rev-vdW-DF2 predicts that the reaction TaCp(CO)2* → Ta(CO)2* + (Cp)* on N-terminated ε-TaN(10-11) (remark: a much lower path may exist) has a Ta-C distance in the transition state (breaking bond) of 2.64 Å, a magnitude of the transition state's imaginary frequency (rigid slab) of 83 cm-1, a net Bader charge on the adsorbate in the transition state of -1.26 e and a zero-point correction to the forward barrier of -0.11 eV.